formula, symmetry, system, theory, E_form at the VBM (q = +1) [eV], E_form at the VBM (q = 0) [eV], E_form at the VBM (q = -1) [eV]
monoclinic CaO₂ (calcium dioxide), "C2/c, No. 15", "Cl_O, chemical potentials set by the host's decomposition products", r2SCAN with HSE06 band edges, 1.51, 2.92, 4.80